We ran r2SCAN+rVV10 on a short-circuited TaN(111)/Al₀.₆₇Sc₀.₃₃N(0001)/TaN(111) capacitor with a wurtzite film and N-terminated electrodes (monodomain ordered-alloy ferroelectric (zigzag minority-cation chains) 8 cation layers thick, B1 TaN constrained to its in-plane lattice, abrupt interfaces) (remark: this method missed its lab check; the electrode is strained by up to 5.4%; an electrode reconstructed; includes any change in the interface's bonding) and found that its switching-induced shift of the electron injection barrier (P away from minus toward the electrode) is 0.04 eV, its change in electron Schottky barrier height on polarization reversal, scaled to a thick film (P away from minus toward the electrode) is 0.04 eV and its λ_eff of the electrode/film interface is 0.002 angstrom.
We ran PBEsol with a finer k-mesh on r2SCAN+rVV10 geometries on a shorted capacitor of wurtzite ZnO (0001) between Au(111) electrodes (8 cation planes thick, fcc Au strained to fit the film, abrupt single-domain model) (remark: the same calculation in r2SCAN+rVV10 missed its lab check; an electrode reconstructed; carriers spilled into the film in r2SCAN+rVV10, so barriers and fields reflect a pinned band edge, not the interface; includes any change in the interface's bonding) and found that its switching-induced shift of the electron injection barrier (P away from minus toward the electrode) is 0.44 eV.
When a polar Pca2_1 Hf₀.₅Zr₀.₅O₂(001) slab between the (110) faces of two tungsten electrodes shorted together (8 cation planes thick, ordered alloy, bcc W strained to fit the film, abrupt single-domain model, polarization counted from cubic fluorite, with 1/2 O added and 1/2 H added for each outermost cation at its top interface, at the top electrode) is calculated with PBEsol with a finer k-mesh on r2SCAN+rVV10 geometries (remark: the same calculation in r2SCAN+rVV10 missed its lab check; includes any change in the interface's bonding), the switching-induced shift of the electron injection barrier (P away from minus toward the electrode) is 0.02 eV.
When the Pt(111)/wz-Al₀.₆₇Sc₀.₃₃N(0001)/Pt(111) heterostructure under short-circuit conditions (8 cation planes thick, ordered alloy with zigzag chains of the rarer cation, fcc Pt strained to fit the film, abrupt single-domain model, with Si in place of all the outermost cations at its top interface, at the top electrode) is calculated with RPBE on r2SCAN+rVV10 geometries (remark: the same calculation in r2SCAN+rVV10 missed its lab check; an electrode reconstructed; includes any change in the interface's bonding), the switching-induced shift of the electron injection barrier (P away from minus toward the electrode) is -0.64 eV.